Q: What does r2SCAN meta-GGA give for L10 VPt?
A: The density of states N(E) averaged over approximately EF ± 0.2 eV is 0.616 states/eV per atom and the average band velocity magnitude at EF is 4.973 10⁵ m/s.